First-principles data

[collision-limit rate theory on PW6B95-D3(BJ)//ωB97X-D3(BJ)] bimolecular gas-phase exchange HfHI3 + AlH3 → HfH2I2 + AlH2I (remark: not checked against measurements; no saddle was found, and the real rate may be far lower; the pair may be trapped as a complex): log10 of an upper limit on the rate constant (cm³ molecule⁻¹ s⁻¹) at 100 °C in the high-pressure limit = -15.2, log10 of an upper limit on the rate constant (cm³ molecule⁻¹ s⁻¹) at 200 °C in the high-pressure limit = -13.6, log10 of an upper limit on the rate constant (cm³ molecule⁻¹ s⁻¹) at 300 °C in the high-pressure limit = -12.5, log10 of an upper limit on the rate constant (cm³ molecule⁻¹ s⁻¹) at 400 °C in the high-pressure limit = -11.7
[DFT-HSE06] cubic zinc(II) sulfide, Co_{Zn} (remark: this method missed its lab check on levels): emission bandwidth at 300 K for hole capture by a center of charge -1 = 0.30 eV
[DD-PBE0 on HSE06 geometries] alpha-quartz GeO2 [P3121], Al on Ge's site, charge +1, spin 1, about C2 symmetry, nucleus: Ge with 4 O at 1.71 to 1.86 Å, 1.86 Å from the atom with the most spin, mean of 2 alike: e²qQ/h of ⁷³Ge = -63.2 MHz, spin density integrated over the atom's Voronoi cell = -0.010 electrons
[r2SCAN on r2SCAN+rVV10 geometries] Ir(111) (clean surface), surface Ir atom (bonded to 9 Ir, and to 2 C of the adsorbate; 0.2 Å above the adsorbate-free surface's top heavy atom; one of 2 alike) beside reacted MgCp2 (split into C5H5Mg (on Ir) and C5H5 (on Ir)), coverage 0.98 per nm² (remark: other products may be lower): ground-state QTAIM charge of Ir = 0.05 e, Q_Bader of Ir (final state, incl. core-hole charge) = -0.11 e
[r2SCAN+rVV10] AlEt3 adsorbed on hydroxylated bixbyite In2O3(111), with 3.4 bridging OH per nm², coverage 0.56 per nm², intact (remark: at best metastable, as a reacted form is lower in r2SCAN+rVV10): slab deformation energy = 0.29 eV, E(adsorbate in adsorbed geometry) − E(relaxed free adsorbate) = 0.74 eV, E_int between the deformed adsorbate and surface = -3.32 eV, nonlocal vdW term of the adsorption energy = -0.62 eV
[r2SCAN molecular dynamics] SiC (silicon carbide) [P63mc, no. 186], recoil event initiated on the silicon sublattice, 4H polytype, on one of the polytype's inequivalent sites, bonded to 4 C, 192-atom cell at 0 K, kicked about 3° off [0001], 3° from pointing at a bonded neighbour, on a line that passes 0.1 Å from the C atom 1.9 Å ahead: peak displacement of the struck atom (35.7 eV recoil) = 1.48 Å, peak displacement of the struck atom (42.8 eV recoil) = 1.68 Å, peak displacement of the struck atom (51.4 eV recoil) = 1.89 Å, peak displacement of the struck atom (56.3 eV recoil) = 2.03 Å, peak displacement of the struck atom (61.6 eV recoil) = 2.44 Å, peak displacement of the struck atom (67.5 eV recoil) = 5.08 Å
[rev-vdW-DF2] Si2H6 adsorbed on Si-precovered Mo(321) with 5.4 Si atoms per nm², 1.11 nm² cell (remark: an adsorbate has partly split; it may split as it lands): shortest Si–Mo bond length between adsorbate and surface = 2.46 Å, shortest H–Mo bond length between adsorbate and surface = 1.82 Å, largest Si-H bond length inside the adsorbate = 1.67 Å, intramolecular Si–Si bond length of the adsorbed species = 2.82 Å
[r2SCAN with half a core hole] amorphous InGaZnO4 (cooled at 270 K/ps), O atom (neighbours Zn at 1.92 Å (which has 4 O), In at 2.08 Å (6 O), In at 2.09 Å (5 O)), defect-free, quenched sample 5, rearranged to a lower form, 1 eV broadening, energy scale calibrated to ZnO's measured peak (remark: such values missed their lab check; a learned potential made the glass): oxygen K-edge XAS onset (0.25 Mb cross-section threshold) = 531.31 eV, E_centroid (O K-edge XAS, 528–548 eV) = 538.19 eV, X-ray absorption peak energy Ep (O K edge, 1st of 2 peaks) = 534.3 eV, E_peak (O K-edge XAS, 2nd of 2 peaks) = 536.2 eV
[DD-r2SCAN] tetragonal rutile stannic oxide, C_{O}, net spin 1 μB at charge +3 and 0 μB at charge +2 (remark: it has rearranged away from the named sites; the same atoms are lower as another defect; such values missed their lab check): vertical absorption energy for exciting an electron from the defect at charge +2 to the conduction band = 3.74 eV, classical (Franck-Condon) emission energy for radiative hole capture at charge +2 = 0.25 eV
[DFT-HSE06] wurtzite zinc(II) oxide [P63mc, no. 186], Pb_{Zn}, charge +1, spin 1/2, about C3v symmetry, nucleus: O with 4 Zn at 1.98 to 2.02 Å, 3.16 Å from the atom with the most spin: oxygen-17 hyperfine interaction tensor eigenvalue closest to zero = -1.54 MHz, intermediate-magnitude principal value of the ¹⁷O hyperfine tensor = -1.54 MHz, largest-magnitude principal value of the ¹⁷O hyperfine tensor = -6.80 MHz, core-polarization contribution to the ¹⁷O isotropic hyperfine coupling constant = 1.20 MHz
[r2SCAN+rVV10//rev-vdW-DF2] CH3OH adsorbed on Ru(10-15) precovered with 1.8 (EtCp) per nm², 1.69 nm² cell (remark: the same calculation in rev-vdW-DF2 missed its lab check on clean surfaces; the clean surface's cell may differ in width): adsorption energy penalty vs. the clean surface (positive = weaker binding) = 0.29 eV
[LDA on r2SCAN+rVV10 geometries] short-circuited Ir(111)/Hf0.5Zr0.5O2(111)/Ir(111) capacitor with the film in the ferroelectric Pca2_1 phase, 6 cation planes thick, ordered alloy, fcc Ir strained to fit the film, abrupt single-domain model, polarization counted from cubic fluorite, polarized from bottom to top, with one O vacancy just under cation plane 3 from the bottom (by its place in the cubic fluorite), on a site that is threefold in the bulk, one per 45 Å², neutral cell (remark: not checked against measurements; includes a local reversal of the film's polarization): uncorrected vacancy formation energy referenced to O2 at 0 K = 6.08 eV
[PBE0-D3(BJ)//ωB97X-D3(BJ) (ωB97X-V for some structures)] gas-phase reaction Ru(cymene) + Si(OH)4 → RuH(OSi(OH)3)(cymene), second reactant: a molecular model of a silanol, in a model with no Si-H; surface modeled: silica; cymene: p-cymene (remark: not checked against measurements; the new group bends back onto the metal, which a surface may not allow): H(products) − H(reactants) at 298 K = -192.9 kJ mol⁻¹
[DFT-r2SCAN] α-quartz SiO2 [P3221], B on Si's site next to interstitial Cu, net spin 1 μB at charge -1 and 0 μB at charge -2, in a metastable form at charge -2 (remark: one charge is never the lowest (negative U); this method missed its lab check): (-/2-) charge transition level above the VBM = 5.58 eV, (-/2-) charge transition level below the CBM = 1.03 eV
[LAK ΔSCF on r2SCAN geometries] amorphous HfO2 between TaN(001) electrodes with 4.8 more O per nm², N atom (bonded to 5 Ta at 2.11 to 2.34 Å and 1 Hf at 2.51 Å; 3.0 Å from the defect's centre; 0.4 Å outside the electrode's outer plane) at H on O's site (1.9 Å into the amorphous HfO2 from the electrode's outer plane) in a stack (remark: atoms' shifts narrowly missed their lab check; one small model of the interface; the stack has a lower, rebuilt form; includes a wider rearrangement of the stack; atoms move off their sites): Fermi-level-referenced N 1s binding energy (calibrated with one measured line) = 397.71 eV, N 1s XPS peak shift on the binding-energy scale, measured from the mean position inside the defect-free electrode = -0.26 eV
[PBE0-D3(BJ)/SMD//B3LYP-D4] the aqueous cleavage of the Si-Si bond of SiF3-Si(SiH3)2GeH3 (a cluster model of SiGe) by OH⁻, 3 further explicit waters, etchant at 1 mol/L, associative path (remark: this method missed its lab check; the change with temperature is unreliable): log10 of the Eyring rate constant per bond (s⁻¹) at 80 °C and 1 M etchant = 4.6
[DFT-HSE06] a Si vacancy near the interface of HfO2/SiO2 on Si(001), 1.7 Å into the Si from interface 1, the upper (001) face of Si against SiO2, at a site bonded to 4 Si (remark: one site in one model): net spin magnetic moment in charge state -1 = 1 μB, smallest Si-Si interatomic distance across the vacant site (charge state -1) = 3.28 Å, maximum Hirshfeld spin moment on a single atom (Si), charge state -1 = 0.25 μB
[DFT-HSE06] N_O near the a-HfO2/a-InGaZn4O7 interface, 2.8 Å into the amorphous HfO2 from interface 2, at a site bonded to 3 Hf + 1 Zn, Fermi level at the VBM of amorphous InGaZn4O7, against N2 molecules and O2 molecules (remark: one site in one model; not converged with the cell's size; not checked against measurements): defect formation energy in charge state 0 = 5.12 eV, defect formation energy in charge state -1 = 6.88 eV
[DFT-r2SCAN] Ni3Si (trinickel silicide) [Pm-3m, no. 221], Ru_{i} (remark: not checked against measurements; it pushes an atom of Ni off its site): Ru defect formation energy (reference: elemental bulk Ru) = 4.43 eV
[HSE06 ΔSCF on r2SCAN+rVV10 geometries] bare GaAs(110), C atom (bonded to 3 H and N; C-N 1.45 Å; one of 6 alike) of intact adsorbed Sn(NMe2)4, coverage 0.74 per nm² (remark: its lab check passed, but had no case like this; partly dissociated, with a bond stretched by over 18%): C 1s binding energy (referenced to the vacuum level of the adsorbate-free surface, calibrated to one measured line) = 290.81 eV
[LAK on r2SCAN geometries] β-Ga2O3 (C2/m) with La on 1.67% of the Ga sites (6.3×10²⁰ cm⁻³), periodic array of neutral dopants, site beside 6 O, at the undoped r2SCAN lattice, no spin-orbit coupling (remark: not checked against measurements): number of free carriers each dopant contributes to the host bands = 0.00
[LAK on r2SCAN geometries] amorphous mixed oxide of indium, gallium and zinc in the atomic proportions 1:3:2, O atom (bonded to 2 Ga and 2 Zn; 2.78 Å from the defect) at an O vacancy (charge 0; the missing O was bonded to 1 In and 2 Ga; nearest metals Ga at 1.8 Å, In at 1.8 Å, Ga at 2.8 Å, Ga at 3.3 Å and Zn at 3.3 Å) (remark: such values missed their lab check; a learned potential made the glass): electric quadrupole coupling constant C_Q of the O-17 nucleus = 2.67 MHz
[rev-vdW-DF2] hydroxylated monoclinic HfO2(-111), with 2.3 terminal OH and 2.3 bridging OH per nm², band of the O-H stretch of hydrogen-bonded OH bonded to two Hf (2 modes per cell) at the reacting site before the step O-H* + SiH3(NSi2H6) → O-SiH3* + disilazane, 1.3 nm² cell (remark: not checked against measurements): infrared band strength per cell for out-of-plane polarisation = 74 km/mol
[LAK on r2SCAN geometries] InAlP2 (P-4m2) with Se replacing 3.12% of the P atoms, i.e. 6.8×10²⁰ Se atoms per cm³, ordered alloy, periodic array of neutral dopants, at the undoped r2SCAN lattice, no spin-orbit coupling (remark: not checked against measurements): number of delocalised electrons contributed per dopant = 1